Within PBE0-D3(BJ)/SMD//B3LYP-D4 with 12 explicit outer waters, the formation of [Mn(C2H5O7P2)(OH)(H2O)3]⁻ and 2 H2O from aqueous [Mn(H2O)6]³⁺ and C2H4O7P2⁴⁻ (ligand, in any protonation state: 1-hydroxyethane-1,1-diphosphonate) (remark: the same calculation in ωB97M-V/SMD missed its lab check; the method's mean absolute error on like measurements is 3.3 log units) is found to have a log10 of the stability constant at 25 °C of 29.1. A surface N atom (bonded to 3 Ti, and to Al of the adsorbate; level with the adsorbate-free surface's top heavy atom) beside the adsorbed product of the step N-H* + AlCl3 → N-AlCl2* + HCl on NH-terminated TiN(111) (1 ML of NH on the sites of the next N layer) (adsorbed at an areal density of 1.08/nm²) was studied in RPBE ΔSCF on r2SCAN+rVV10 geometries (remark: its lab check passed, but had no case like this; an idealized termination; the product may have lower forms), where its N 1s core-level binding energy relative to E_F (calibrated against one experimental peak) equals 395.97 eV and its nitrogen 1s core-electron binding energy shift (ΔCEBE) from the same level in the substrate equals -1.25 eV. RhCl(CO) on Rh(211) with 5.6 preadsorbed CO per nm² (surface cell area 1.07 nm²) was studied in rev-vdW-DF2 (remark: an adsorbed state may be short-lived), where its Bader charge on the adsorbate (net) equals -0.35 e and its work-function difference between the surface with and without the adsorbate equals 0.11 eV. Within RPBE on rescaled rev-vdW-DF2 geometries, a single ruthenium atom in place of Si in the top plane of the Si/Ti-terminated C54 TiSi2 (131) surface (lattice parameters a < b < c) (remark: the same calculation in rev-vdW-DF2 missed its lab check on pure metals) is found to have an energy to replace one silicon atom with ruthenium using the elemental solids as reservoirs of 0.88 eV and a segregation energy relative to the equivalent site 4.6 Å below the surface (negative if this site is favored) of -0.43 eV. K on Si's site in RuSi (Pm-3m) (rich limits set by the pure elements or spontaneous vacancies, ignoring other compounds) was studied in PBEsol on r2SCAN geometries (remark: not checked against measurements; may not be converged with the cell's size), where its K impurity formation energy in the Ru-rich limit, referenced to bulk K equals 3.99 eV and its K impurity formation energy in the Si-rich limit, referenced to bulk K equals 4.91 eV. near-interface Ge_Ga in an a-Al2O3/a-InGaZnO4 stack (interface 2, depth 0.2 Å into a-InGaZnO4, 5 oxygen neighbors) was studied in DFT-HSE06 (remark: one site in one model), where its net spin magnetic moment in charge state +1 equals 0.00 μ_B, its nearest-neighbor distance of the Ge atom, to O, charge state +1 equals 1.790 Å and its Q(Ge) from IAO analysis, charge state +1 equals 1.56 e. an unsupported 6-cation-layer (100) slab cleaved from ferroelectric o-Hf0.5Zr0.5O2 (Pca21) (P along c, Hf/Zr alternating planes, 1×2, bare, 1×Ca_Hf and 1×V_O per 51 Å² cell, dopants in the top cation layer at the undoped film's lower-vacuum-level face) was studied in r2SCAN+rVV10 (remark: not checked against measurements), where its dopant-induced mean bond-vector change of cation layer 1 (layers counted from the face with the higher vacuum level prior to doping) equals 0.01 Å, its dopant-induced mean bond-vector change of cation layer 2 (layers counted from the face with the higher vacuum level prior to doping) equals 0.02 Å, its dopant-induced mean bond-vector change of cation layer 3 (layers counted from the face with the higher vacuum level prior to doping) equals 0.04 Å, its dopant-induced mean bond-vector change of cation layer 4 (layers counted from the face with the higher vacuum level prior to doping) equals 0.12 Å, its dopant-induced mean bond-vector change of cation layer 5 (layers counted from the face with the higher vacuum level prior to doping) equals 0.38 Å and its dopant-induced mean bond-vector change of cation layer 6 (layers counted from the face with the higher vacuum level prior to doping) equals 0.77 Å. a trivalent silicon center (three Si-Si back bonds) plus added hydrogen near the (001) Si/HfSiO4 boundary (bottom interface Si(001)/HfSiO4, no. 2, 0.6 Å on the Si side) was studied in HISS (remark: one site in one model; shallow levels aren't counted; a lower structure may be missing), where its equilibrium charge state for any Fermi level position in the Si gap equals 0.00 e. Within r2SCAN+rVV10 on rescaled r2SCAN geometries, interstitial O in NbSi2 (P6222) (most stable site, O next to 2 Si, O taken from O2 gas) (remark: not checked against measurements) is found to have a solution energy E_sol excluding zero-point energy of -0.50 eV and a ZPE-corrected solution energy (ZPE from r2SCAN) of -0.46 eV. the dissociation of [Fe(C3H3O4)(H2O)5]⁺ into [Fe(C3H2O4)(H2O)4], H2O and H⁺ in water (ligand, in any protonation state: malonate) was studied in ωB97M-V/SMD//B3LYP-D4 with no outer waters and a literature proton hydration energy (remark: this method missed its lab check; the method's mean absolute error on like measurements is 4.1 log units), where its negative base-10 logarithm of the acid dissociation constant at 25 °C equals 0.0 and its standard Gibbs free energy change for the reaction at 25 °C equals -0.1 kJ mol⁻¹. Within optB88-vdW on rev-vdW-DF2 geometries, an ordered monolayer of the thiol C11H25NS (R-SH → RS* + H*, R = 11-aminoundecyl, H* on a surface anion) on bare w-ZnO(10-10) (coverage 4.47 molecules nm⁻², 3 per surface cell) (remark: this kind of calculation missed its lab check; such changes were mostly too negative) is found to have a work function change upon coating (vacuum level shift, no band bending) of -1.71 eV. Fe dissolved in TaSi2 (No. 180) (element-rich limits at μ_i = μ_i(pure element) or where a vacancy formation energy reaches zero, other compounds neglected) was studied in RPBE on r2SCAN geometries (remark: the same calculation in r2SCAN missed its lab check; this route is in doubt), where its equilibrium activation energy for diffusion by the Ta vacancy mechanism, relative to its most stable site (Ta-rich limit) equals 9.28 eV and its equilibrium E_a for Ta-vacancy-assisted diffusion from the ground-state site, Si-rich equals 6.62 eV. The reaction Si-O + CH3OH → Si-OCH3 + H-O of one molecule with one Si-O bond in organosilicate glass (SiCOH) with 25% of its bridges as Si-CH2-Si (Si32C16O48H32 model) (at a single typical bond 1.62 Å long, where the attacked silicon has 4 Si–O bonds and the leaving oxygen has 2 O–Si bonds 128° apart, ahead of the molecule's arrival) was studied in r2SCAN+rVV10 (remark: the glass is a bond-switching model), where its QTAIM charge of the attacked Si center equals 3.27 e and its atoms-in-molecules (AIM) net charge of the leaving oxygen equals -1.64 e. Within ωB97X-D3(BJ), the gas-phase silylation IrCl(CO)3 + SiHCl3 → Ir(SiCl3)(CO)3 + HCl is found to have a ΔS_TS (298 K, 1 bar, singlet, step 2 of 2, vs. separated reactants) of -172.9 J/(mol K) and a zero-point correction to the barrier measured from the separated reactants for step 2 of 2 on the singlet pathway of -8.5 kJ mol⁻¹. Within LAK on r2SCAN geometries, a Zn atom (bonded to 4 O; 2.48 Å from the defect) at interstitial H (charge +1; as a hydroxyl; nearest metals Zn at 2.4 Å, Zn at 2.4 Å, Zn at 2.5 Å, Zn at 2.5 Å and Zn at 2.7 Å) in amorphous Ga-Zn mixed oxide with a molar Ga-to-Zn ratio of 1:5 (remark: such values missed their lab check; a learned potential made the glass) is found to have a QCC C_Q for Zn-67 of 20.1 MHz. H3O⁺-assisted cleavage of the Al–O bond by HF in water for the Al(OH)F(H2O)-OAl(OH)2(H2O) cluster model of Al2O3 (microsolvated by 3 additional H2O, c(preassociated etchant) = 1 mol/L, entering ligand first adds to the metal center) was studied in ωB97M-V/C-PCM//B3LYP-D4 (remark: this method missed its lab check; includes the metal's uptake of water; the metal may hold too few waters; forms with a further bridge, which can be much lower, were left out), where its activation free energy from the separated reactants to the first transition state (Al–F bond formation) at 25 °C equals -68.4 kJ mol⁻¹, its intermediate free energy referenced to the free reactants (bond not yet broken, entering group other than water bonded to the metal, 25 °C) equals -127.7 kJ mol⁻¹, its ΔG(isolated reactants → transition state 2) for cleavage of the Al–O bond at 25 °C equals -90.6 kJ mol⁻¹ and its free energy of the product complex with respect to the isolated reactants at 25 °C equals -109.3 kJ mol⁻¹. The reaction N-GaMe2* + NH3 + NH3 → N-GaMe(NH2)* + CH4 + NH3 (co-reactant's ligand exchange; following N-H* + GaMe3 → N-GaMe2* + CH4; the grafted Ga is bonded to one N and one NH2 of the surface) on GaN(10-10) with every surface Ga capped by one NH2 and every surface N by one H (0.99 nm² supercell) was studied in transition-state theory on rev-vdW-DF2//r2SCAN+rVV10 (remark: r2SCAN+rVV10 missed its lab check on barriers; a higher saddle may lie on the way; a lower path may exist), where its base-10 logarithm of the forward reaction rate constant (s⁻¹) from the adsorbed complex at 100 °C equals -17.4, its base-10 logarithm of the forward reaction rate constant (s⁻¹) from the adsorbed complex at 200 °C equals -11.4, its base-10 logarithm of the forward reaction rate constant (s⁻¹) from the adsorbed complex at 300 °C equals -7.4 and its base-10 logarithm of the forward reaction rate constant (s⁻¹) from the adsorbed complex at 400 °C equals -4.7. perovskite BaTiO3:In,Ta (1 In_Ti + 1 Ta_Ti per 8 f.u.) (single-domain Cm phase, lowest-energy configuration sampled, clamped at its stress-free lattice, 0 K, pseudocubic axes ordered a ≤ b ≤ c) was studied in DFT-PBEsol (remark: the same calculation in r2SCAN+rVV10 missed its lab check; the cell is polar, so this may be a frozen ferroelectric's response), where its isotropic average of the static dielectric tensor equals 53.5, its ε_a(0) equals 65.7, its b-axis static dielectric constant equals 65.7 and its c-axis static dielectric constant equals 29.0. Within r2SCAN+rVV10 on rev-vdW-DF2 geometries, an ordered monolayer of the carboxylic acid C12H24O3 (R-COOH → RCOO* + H*, R = 11-hydroxyundecyl, H* on a surface anion) on adsorbate-free monoclinic ZrO2(-111) surface (coverage 4.51 molecules nm⁻², 2 per surface cell) (remark: this kind of calculation missed its lab check; such changes were mostly too negative) is found to have a work function change upon coating (vacuum level shift, no band bending) of -1.25 eV. Within DFT-HSE06, Ir on Ti's site in rutile TiO2 (P42/mnm) (net spin 2 μB at charge +3 and 3 μB at charge +2) (remark: the spin is unsure; depends on the cell's size) is found to have an offset ΔQ of the potential energy curve minima for charge states +3 and +2 of 1.28 amu^½ Å and a largest atomic displacement between the +3 and +2 charge states of 0.07 Å. Within DFT-PBEsol, Ni substituting for Al at the Σ3 (111)[1-10] symmetric tilt grain boundary in CsCl-type IrAl (one solute atom per 0.62 nm²) (remark: not checked against measurements; the solute relaxes over 1 Å off that site) is found to have a segregation energy at the most stable site, relative to a substitutional site in bulk IrAl (negative = favorable segregation) of 0.59 eV. Within HSE06 ΔSCF on r2SCAN geometries, a random atom in amorphous In-Ga oxide (In:Ga = 3:1) (defect-free) (remark: not checked against measurements; a learned potential made the glass) is found to have a mean O 1s core-level binding-energy shift over the 11 sites bonded to 3 In (relative to the O mean in the defect-free film) of -0.30 eV, a mean core-level binding-energy shift ΔE_B of O 1s (16 sites bonded to 3 In and 1 Ga, zero at the O average of the defect-free film) of 0.33 eV, a mean O 1s core-level binding-energy shift over the 11 sites bonded to 4 In (relative to the O mean in the defect-free film) of 0.08 eV and a mean core-level binding-energy shift ΔE_B of O 1s (8 sites bonded to 1 In and 2 Ga, zero at the O average of the defect-free film) of 0.03 eV. Within DFT-r2SCAN, an O atom (bonded to 4 In; 3.72 Å from the defect) at an O vacancy holding one H (charge -1; as H on metal; the missing O was bonded to 2 In, 1 Ga and 1 Zn; nearest metals Zn at 2.0 Å, Ga at 2.1 Å, In at 2.3 Å, In at 2.5 Å and In at 3.2 Å) in amorphous In-Ga-Zn oxide (In:Ga:Zn = 3:1:1) (remark: such values missed their lab check; a learned potential made the glass; it may ionize in a larger cell; metals trap two of the electrons, and in HSE06 such forms are almost never as stable as charge +1) is found to have a ¹⁷O quadrupole coupling C_Q (eQV_zz/h) of 3.92 MHz and an electric-field-gradient (EFG) asymmetry η of 0.42. Within DFT-r2SCAN, interstitial C at the Σ5 (310)[001] symmetric tilt grain boundary in bcc Mo (one C atom per 0.31 nm² of GB area, tension normal to the GB at 0 K, lateral lattice parameters fixed, 52-site bicrystal, minimum width 5.2 Å, GB spacing 13 Å) (remark: not checked against measurements; usually a few % past an instability) is found to have an ideal tensile strength σ_max (peak normal stress) of 33.6 GPa.